Computed values

ZrHfS6 [Pm] / rev-vdW-DF2 / mean atomic volume: 20 Å^3/atom